{"formula": "NaLaW2O8", "sg": "I-4", "case": "+2% uniaxial strain along [001]", "xc": "PET-OMat-S (machine-learned potential)", "energy relative to the unstrained cell [meV/atom]": 1.336, "uniaxial stress, positive in tension [GPa]": 1.486}
{"formula": "ordered AlP0.5Sb0.5", "sg": "R3m", "case": "-1% biaxial strain in the (0001) plane", "xc": "r²SCAN+rVV10", "energy relative to the unstrained cell [meV/atom]": 2.422, "mean in-plane stress, positive in tension [GPa]": -1.574}
{"formula": "wurtzite CdSe", "sg": "P63mc", "case": "+1.5% uniaxial strain along [11-20]", "xc": "MACE-MPA-0+D3(BJ) (machine-learned potential)", "energy relative to the unstrained cell [meV/atom]": 0.635, "uniaxial stress, positive in tension [GPa]": 0.465}
{"formula": "WC-type NbN", "sg": "P-6m2", "case": "+3% biaxial strain in the (0001) plane", "xc": "MACE-MPA-0 (machine-learned potential)", "energy relative to the unstrained cell [meV/atom]": 44.60, "mean in-plane stress, positive in tension [GPa]": 20.79}
{"formula": "ZrSnS2Se2", "sg": "C2", "case": "-1.5% uniaxial strain along [010]", "xc": "PET-OMat-S (machine-learned potential)", "energy relative to the unstrained cell [meV/atom]": 0.242, "uniaxial stress, positive in tension [GPa]": -0.142}
{"formula": "PbCd5S3Se3", "sg": "Cm", "case": "+2.25% shear strain between [100] and [010]", "xc": "SevenNet-0+D3(BJ) (machine-learned potential)", "energy relative to the unstrained cell [meV/atom]": 0.191, "shear stress [GPa]": 0.108}
{"formula": "HfSn2SSe5", "case": "2D sheet, +1.5% biaxial strain in its plane", "xc": "MACE-MPA-0 (machine-learned potential)", "energy relative to the unstrained cell [meV/atom]": 4.206, "mean in-plane stress, positive in tension [N/m]": 1.014}
{"formula": "ordered CuIn0.5Al0.5O2", "sg": "Imm2", "case": "-3% biaxial strain in the (100) plane, other dimensions held", "xc": "DFT (PBEsol)", "remark": "doubtful", "energy relative to the unstrained cell [meV/atom]": 32.95}
{"formula": "LaYTa2O8", "sg": "C2", "case": "-2.4% biaxial strain in the (100) plane", "xc": "DFT (PBEsol)", "energy relative to the unstrained cell [meV/atom]": 13.78, "mean in-plane stress, positive in tension [GPa]": -7.160}
{"formula": "Si-II", "case": "+1.5% uniaxial strain along [110]", "xc": "MACE-MPA-0 (machine-learned potential)", "energy relative to the unstrained cell [meV/atom]": 1.478, "uniaxial stress, positive in tension [GPa]": 2.023}
{"formula": "Ga2AlAs2Sb", "sg": "Imm2", "case": "-2.25% uniaxial strain along [100], other dimensions held", "xc": "PET-OMAD-S (machine-learned potential)", "energy relative to the unstrained cell [meV/atom]": 4.357, "uniaxial stress, positive in tension [GPa]": -2.563}
{"formula": "ordered Cd0.5Hg0.5S", "sg": "R3m", "case": "+2.4% biaxial strain in the (0001) plane, other dimensions held", "xc": "r2SCAN meta-GGA", "energy relative to the unstrained cell [meV/atom]": 11.49, "mean in-plane stress, positive in tension [GPa]": 2.989}
{"formula": "Pb2SiSe4", "sg": "P21/c", "case": "+1.5% biaxial strain in the (001) plane, other dimensions held", "xc": "PET-OMAD-S (machine-learned potential)", "energy relative to the unstrained cell [meV/atom]": 1.407, "mean in-plane stress, positive in tension [GPa]": 0.484}
{"formula": "ordered In0.5Ga0.5Se", "sg": "R3m", "case": "+1.2% uniaxial strain along [11-20]", "xc": "SevenNet-l3i5+D3(BJ) (machine-learned potential)", "energy relative to the unstrained cell [meV/atom]": 0.576, "uniaxial stress, positive in tension [GPa]": 0.570}
{"formula": "Cs3ZnCl5", "sg": "I4/mcm", "case": "+3% uniaxial strain along [110], other dimensions held", "xc": "DFT (PBEsol)", "energy relative to the unstrained cell [meV/atom]": 1.595, "uniaxial stress, positive in tension [GPa]": 0.608}
{"formula": "HfVO4", "sg": "Pc", "case": "-2% biaxial strain in the (001) plane", "xc": "PET-OMat-S (machine-learned potential)", "energy relative to the unstrained cell [meV/atom]": 9.701, "mean in-plane stress, positive in tension [GPa]": -7.232}